First-principles data

[AM05+SOC] ScZrInGa in P4mm, tetragonal: mean density of states in a window of roughly ±0.2 eV centred on EF = 1.000 states/eV per atom